Task: estimate the rev-vdW-DF2+SOC result for tetragonal Mn3Co3Ni4 (No. 99).
Answer: density of states within about 0.4 eV of the Fermi energy 1.474 states/eV per atom, maximum site-projected spin moment 1.637 Bohr magnetons and magnitude of the largest atomic orbital magnetic moment 0.083 Bohr magnetons

Q: What does LDA give for a neutral Al vacancy defect (VAl) in triclinic Pd5Al2 (No. 2) (supercell size: 28 atoms, chemical potential limit: Al-rich) (remark: doubtful: it includes the strain energy of another functional's geometry)?
A: The E_form is 3.74 eV.